| Crystal | System | Functional | Hf-O bond length (min) [Å] | Longest Hf–O bond length [Å] | d(Hf–O_ads) [Å] |
|---|---|---|---|---|---|
| OH-terminated m-HfO2(-111) (terminal OH: 2.3 nm⁻², bridging OH: 2.3 nm⁻²) | surface Hf atom (bonded to 6 O, and to O of the adsorbate; 1.5 Å below the adsorbate-free surface's top heavy atom) beside intact adsorbed AlMe2(OiPr), 0.76 nm⁻² coverage | r2SCAN+rVV10 | 2.04 | 2.24 | 2.15 |